{"compound": "Ba2ZrNbO6", "space_group": "Fm-3m", "method": "SevenNet-0 (machine-learned potential)", "volume per atom [Å^3/atom]": 14.9}
{"compound": "Mo10AlSn", "space_group": "C2/m", "method": "DFT-HSE06", "volume per atom [Å^3/atom]": 15.7}
{"compound": "chalcopyrite BeSiAs2", "space_group": "I-42d", "method": "PET-OMAD-S (machine-learned potential)", "volume per atom [Å^3/atom]": 18.8}
{"compound": "InGa2BAs4", "space_group": "R3m", "system": "biaxially strained by -1.6% in the (0001) plane", "method": "DFT-r2SCAN", "volume per atom [Å^3/atom]": 21.3}